DFT results

GaPt2Ti3 (P4/mmm, #123)
functional: optB88-vdW
density of states within about 0.2 eV of the Fermi level: 1.034 states/eV per atom

ThCr2Si2-type SrCo2Si2 (I4/mmm), +0.5% biaxial strain in the (001) plane
functional: SOGGA
density of states within about 0.2 eV of the Fermi level: 0.490 states/eV per atom
energy relative to the unstrained cell: 0.575 meV/atom
mean in-plane stress, positive in tension: 1.041 GPa

FeNbPdPt (I-4m2, #119)
functional: r²SCAN
density of states within about 0.2 eV of the Fermi level: 0.751 states/eV per atom
mean Fermi velocity: 2.752 10⁵ m/s
spin polarisation near the Fermi level: -55.67 %
largest spin moment on one atom: 2.729 μB

InPd2 (Fd-3m, #227), same cell size and shape as Ni2In
functional: TPSS
density of states within about 0.2 eV of the Fermi level: 0.591 states/eV per atom